Compound & Symmetry & Theory & Remark & Formation energy [eV/atom] \\
\hline
CIn₄SSe & Imma & PET-MAD-S 1.6 (machine-learned potential) & - & 0.15 \\
Cs3Na3As2 & P3m1 & PBEsol+D3(BJ) & doubtful: it includes the strain energy of another functional's geometry & -0.44 \\
Dy₂Ge₂La₂O & I4/mmm & SevenNet-0 (machine-learned potential) & - & -1.48 \\
Ni₄TaTe₆Zr & Pm & optB88-vdW & doubtful: it includes the strain energy of another functional's geometry & -0.34 \\